Calculated properties

[r2SCAN] monoclinic Zn2TeO5 (space group C2/c): formation energy = -1.39 eV/atom
[r2SCAN+rVV10] orthorhombic K2PbCl4 (space group Pbam): formation energy = -1.94 eV/atom
[r2SCAN+rVV10] cubic ordered Hg0.25Zn0.75S (space group P-43m): formation energy = -0.76 eV/atom
[r2SCAN] orthorhombic Ta3GeC (space group Cmcm): formation energy = -0.57 eV/atom
[r2SCAN+U+rVV10] β-CuB4O7: formation energy = -2.35 eV/atom
[r2SCAN+rVV10] LaIn5 (space group Cmmm): formation energy = -0.37 eV/atom
[HSE06+D3] trigonal Ge2As2Se5 (space group P-3m1): formation energy = -0.14 eV/atom
[r2SCAN] hexagonal ScAuSi (space group P-6m2): formation energy = -0.81 eV/atom
[r2SCAN+rVV10] tetragonal RaAu2Bi4 (space group P42/mnm): formation energy = -0.31 eV/atom
[r2SCAN] tetragonal Th2Au3 (space group P4/mbm): formation energy = -0.68 eV/atom
[r2SCAN+rVV10] monoclinic La4Y11S22 (space group C2/m): formation energy = -2.48 eV/atom
[r2SCAN] cubic La4PdIn12 (space group Im-3m): formation energy = -0.64 eV/atom